hydroxylated m-ZrO₂(1̄11) slab carrying 4.5 bridging OH per nm², tricarbonyl(trimethylenemethane)ruthenium adsorbed on a full inhibitor layer of trimethoxy(propyl)silane (bound by Si(nPr)(OMe)3 + H* → SiC5H13O2* + CH4O; 2.3 per nm²), less one molecule per cell,, supercell area of 1.33 nm² | r2SCAN+rVV10 | nearest-neighbor distance from the molecule's O to surface Zr: 2.61 Å | height of the precursor Ru atom above the topmost heavy atom of the undisturbed layer: -1.4 Å | net QTAIM (Bader) charge of the adsorbed species: 0.00 e